Simulation summary

GaN in the P63mc structure containing 6.1×10²⁰ tin impurities per cubic centimeter on 1.39% of the nitrogen lattice positions, non-SOC calculation, ordered array of neutral impurities, host at its undoped r2SCAN lattice constants
functional: DFT (r2SCAN)
remark: not checked against measurements
change in energy with doping of the lowest level split from the top of the valence band, for majority spin: -0.059 eV
spectral weight w of the lowest-lying sublevel of the majority-spin valence-band edge: 82 %
change in energy with doping of the next-to-lowest level split from the top of the valence band, for majority spin: 1.192 eV
spectral weight of the second-lowest VBM-derived level (majority spin): 8 %